At the r2SCAN meta-GGA level, lanthanum lutetium oxide (LaLuO3) [R-3] shows a rms displacement along one axis at 0 K (La) of 0.034 Å, a rms displacement along one axis at 0 K (Lu) of 0.030 Å and a rms displacement along one axis at 0 K (O) of 0.059 Å.
At the r2SCAN+U level, NiTiTeO6 [P-31c] shows a rms displacement along one axis at 0 K (Ni) of 0.042 Å, a rms displacement along one axis at 0 K (Ti) of 0.041 Å, a rms displacement along one axis at 0 K (Te) of 0.029 Å and a rms displacement along one axis at 0 K (O) of 0.052 Å.
According to r2SCAN meta-GGA, PrPdZn [P-62m] has a rms displacement along one axis at 0 K (Pr) of 0.038 Å, a rms displacement along one axis at 0 K (Pd) of 0.043 Å and a rms displacement along one axis at 0 K (Zn) of 0.051 Å.
At the r2SCAN+U level, Cu2NiF5 [Cmcm] shows a rms displacement along one axis at 0 K (Cu) of 0.049 Å, a rms displacement along one axis at 0 K (Ni) of 0.043 Å and a rms displacement along one axis at 0 K (F) of 0.069 Å.